Calculated properties

formula & symmetry & theory & remark & Li$_{2}$CaBr$_{4}$–Na$_{2}$CaBr$_{4}$ mixing energy (C2/m endmembers as reference) [meV per atom] \\
\hline
CaLiNaBr$_{4}$ & Cm & DFT-LDA & doubtful: it includes the strain energy of another functional's geometry & 6.514 \\